Calculated properties

We ran WC on AlGa3S4Te2 in No. 8 and found that its calculated electronic band gap is 1.93 eV.

We ran PET-MAD-S 1.6 (machine-learned potential) on ordered Sc2In0.5Al0.5 in No. 187 and found that its lowest optical phonon frequency at Γ (imaginary shown as negative) is 76.03 1/cm.

We ran rVV10 on Hf2PtSe3STe2 in No. 8 (+1% biaxial strain in the (001) plane) and found that its mean atomic volume is 26.2 Å³/atom.

When Cu2HgSiSeTe3 in Cm is calculated with HSE06, the calculated electronic band gap is 0.79 eV.